## 4H-Ag, -1.2% uniaxial strain along [11-20]
MACE-MPA-0 (machine-learned potential) results
remark: without LO-TO splitting
highest phonon wavenumber at q = 0 (without LO–TO splitting): 147 cm⁻¹

## SrVF6 in R-3m
PBEsol results
elastic constant C44: 9.34 GPa
largest single-site spin moment (m_max): 0.823 μ_B
Poisson's ratio (Hill): 0.398
speed of sound (longitudinal, polycrystalline): 4.443 km s⁻¹
transverse wave speed cT in a polycrystalline solid: 1.826 km s⁻¹
Debye temperature derived from elastic moduli: 264.5 K

## K2PdO3 in C2/m
r2SCAN+D3(BJ)-ATM results
V/N: 14 Å3/atom

## Al2Ge2O7 in C2/m
PBEsol results
bulk modulus B: 173 GPa